DFT results

Within PBEsol, the band of the symmetric Si-H stretch of SiH2 bonded to Cl and Sn (one mode per cell) at the reacting site after the step SiH2Cl2(g) → SiH2Cl* + Cl* (at the two atoms of one dimer (bare Si and bare Sn)) on otherwise H-passivated Si(001)-(2×1) surface (cell area 2.4 nm²) (remark: the product may have lower forms) is found to have a vibrational frequency in the harmonic approximation of 2134 cm⁻¹. The band of the rock of CH3 bonded to N (mixed with the umbrella of CH3 bonded to Si; the highest in wavenumber of 4 such; one mode per cell) at the reacting site before the step O-H* + O-SiMe2(NMe2)* → (O)2SiMe2* + HNMe2 (earlier: SiMe2(NMe2)2 binds at O-H and loses NMe2 as HNMe2) on SiO2 (amorphous, surface OH: 4.1 nm⁻²) (cell area 1.5 nm²) was studied in r²SCAN+rVV10 (remark: such values missed their lab check in r2SCAN+rVV10; one small patch, and a learned potential made the glass), where its vibrational frequency in the harmonic approximation equals 1280 cm⁻¹.